Computed values

We ran PET-MAD-S 1.6+D3(BJ) (machine-learned potential) on 1T-HfS2 in P-3m1 (ε_biax = +2.4% in the (0001) plane) and found that its atomic volume is 23 A^3/atom.
We ran EAM (force field) on B2 MgAg in Pm-3m (+1.5% biaxial strain in the (111) plane, other dimensions held) and found that its softest optical mode frequency at q = 0 (negative if unstable) is 217.0 cm-1.
When ThCu2Sn2 in P4/nmm (ε_biax = +1% in the (001) plane) is calculated with DFT (PBEsol), the atomic volume is 20 A^3/atom.
When NaYBi6 in P4/mmm is calculated with DFT (PBEsol), the unit cell dimension a is 4.826 angstrom, the unit cell dimension c is 9.978 angstrom, the ρ is 9.759 g/cm3, the mean distance to the closest neighbouring atom is 3.412 angstrom, the shortest center-to-vertex distance in the Y coordination polyhedron is 3.412 angstrom and the d_max from Y to its first coordination shell is 3.459 angstrom.
We ran DFT (PBE) on CuH2AsO4 in Pna21 (-0.5% [010] uniaxial strain) and found that its unit cell dimension a is 7.165 angstrom, its lattice constant b is 8.147 angstrom, its unit cell dimension c is 7.097 angstrom, its ρ is 3.278 g/cm3, its mean distance to the closest neighbouring atom is 1.376 angstrom and its shortest center-to-vertex distance in the O coordination polyhedron is 1.003 angstrom.
When a two-dimensional structure of BiInSe2Te (under an in-plane biaxial strain of -0.5%) is calculated with PBE0@PBE, the calculated electronic band gap is 2.0 eV.
We ran r²SCAN+rVV10 on PbSi5N8 in R-3m (same cell size and shape as GeSi5N8) and found that its calculated electronic band gap is 1.7 eV.
We ran DFT (PBEsol) on La2Au2GeIn in P3m1 (+3% uniaxial strain along [1-100]) and found that its density of states N(E) averaged over approximately EF ± 0.2 eV is 0.697 states/eV per atom, its strain energy is 3.365 meV/atom and its uniaxial stress (+ tensile, − compressive) is 1.561 GPa.